Computed values

1. La2YO3 (P-3m1): r2SCAN meta-GGA ratio of the second-largest to the largest principal plasma energy 0.93, solar absorptance of a flat surface 28 %, visible light transmittance of a film 10 nm thick 64 %, Q$_{LSP}$ (−ε′/ε″) at 633 nm 1.77, spectral reflectance at 633 nm 75 %, difference in reflectivity between polarization directions at a wavelength of 633 nm 1 points
2. As$_{2}$OSe$_{2}$ (No. 2): r²SCAN+rVV10 volume per atom 21.9 Å³ per atom
3. Na$_{2}$ZnSiTe$_{4}$ (No. 82): r²SCAN, harmonic r2SCAN frequency of the lowest optical mode at Γ (negative values denote imaginary frequencies) 35 cm^-1, frequency of the top phonon branch at Γ at the r2SCAN level, ignoring LO-TO splitting 353 cm^-1, min. cell-doubling phonon freq. (r2SCAN, imaginary as negative) -16 cm^-1, largest imaginary phonon frequency (r2SCAN, given as negative, 0 if none) -16 cm^-1, maximum phonon wavenumber at the r2SCAN level 370 cm^-1
4. Ga$_{2}$SbS$_{4}$ (No. 126): HSE06 with spin-orbit coupling where it matters, at 300 K valence-band DOS effective mass m$_{d}$* from HSE06 3.63 mₑ
5. Tm-Co-Au compound Tm$_{5}$Co$_{2}$Au (No. 140), (1 0 1) face: r2SCAN meta-GGA γ$_{surf}$ 1.22 J/m²
6. Al2AsP (P-4m2): HSE06 hybrid DFT calculated energy gap 1.91 eV
7. lanthanum copper silicide (LaCuSi) (No. 194): r²SCAN, from the optical spectrum plasma frequency ω$_{p}$ of the free electrons 2.38 eV
8. holmium osmium oxide (Ho$_{3}$OsO$_{7}$) (No. 20): Boltzmann equation in the hybrid HSE06 off-diagonal share of the lattice thermal conductivity at room temperature in an HSE06 BTE calculation 24.21 %, average phonon linewidth-to-frequency ratio at room temperature from the Boltzmann transport equation with HSE06 4.05 %